Calculated properties

| Compound | Symmetry | Theory | Bulk modulus B0 [GPa] |
|---|---|---|---|
| monoclinic Ga2Si2O7 | P2_1/c, no. 14 | PBEsol | 121 |